| Compound | Symmetry | Theory | Remark | Optical absorption threshold at 10 per micron [eV] | Reflectance (589 nm) [%] | Optical constant n at 589 nm | Optical constant k at λ = 589 nm | Optical constant n at 193 nm | Optical constant k at λ = 193 nm | lab value |
|---|---|---|---|---|---|---|---|---|---|---|
| Rb4RhO4 | C2/m | DFT-HSE06 | - | 2.757 | 12.24 | 2.076 | 0.000 | 2.021 | 0.308 | - |
| In<sub>3</sub>GaScAlP<sub>6</sub> | C2 | DFT-r2SCAN | - | 2.555 | 32.59 | 3.660 | 0.054 | 1.593 | 2.388 | - |
| Sn<sub>2</sub>PbGe<sub>2</sub>STe<sub>4</sub> | P1 | DFT-HSE06 | - | 1.351 | 58.55 | 5.198 | 3.428 | 1.169 | 1.784 | - |
| Mo<sub>3</sub>WS<sub>4</sub>Se<sub>4</sub> | Pm | rev-vdW-DF2 | - | 1.800 | 46.47 | 5.108 | 0.929 | 1.433 | 2.158 | - |
| PtS<sub>2</sub> | P6<sub>3</sub>mc | sX-LDA | - | 1.822 | 46.87 | 4.881 | 1.470 | 2.023 | 1.105 | - |
| CaH<sub>4</sub>SeO<sub>6</sub> | C2/c | DFT-PBEsol | - | 4.902 | 7.817 | 1.776 | 0.000 | 1.827 | 0.322 | - |
| Cd<sub>8</sub>S<sub>6</sub>TeSe | Pm | DFT-PBEsol | - | 2.481 | 23.28 | 2.821 | 0.327 | 1.921 | 1.731 | - |
| InSb2O4Cl | P4/mmm | DFT-HSE06 | - | 4.127 | 16.56 | 2.372 | 0.000 | 2.896 | 1.666 | - |
| Cd2Zn4S3Se3 | Cm | DFT-PBEsol | - | 2.770 | 23.84 | 2.877 | 0.279 | 1.896 | 2.029 | - |
| Ag<sub>3</sub>PO<sub>4</sub> | R3c | DFT-HSE06 | doubtful | 5.199 | 8.702 | 1.837 | 0.008 | 2.168 | 0.454 | Ag3PO4 (cubic H2_1, P-43n): refractive index = 1.975 (at 589 nm) |
| In2CrO6 | I-42m | TASK | - | 2.909 | 17.59 | 2.445 | 0.000 | 1.713 | 1.073 | - |
| Ge4SeTe3 | Pm | GW (G₀W₀@HSE06) | doubtful | 0.658 | 69.97 | 3.916 | 5.291 | 1.022 | 2.182 | - |